First-principles data

At the HSE06 level, C12H12Ho2N2O16 [P-1] (remark: 4f levels left out) shows a calculated band gap of 4.9 eV.

At the HSE06 level, PtNiS4 [P2/m] shows a calculated band gap of 0.4 eV.

At the HSE06 level, HfTlNaF6 [P-31c] shows a calculated band gap of 6.7 eV.

At the HSE06 level, CuNbF6 [P-31c] shows a calculated band gap of 1.9 eV.

According to HSE06, Rb2LiPuCl6 [Fm-3m] has a calculated band gap of 3.7 eV.

According to r²SCAN+rVV10, Bi3TiLa [Pbcm] has a calculated band gap of 0.0 eV.

At the r2SCAN level, Cu3Si [Pm-3m] shows a calculated band gap of 0.0 eV.

At the HSE06 level, AlGaZnSe4 [I-4] shows a calculated band gap of 2.8 eV.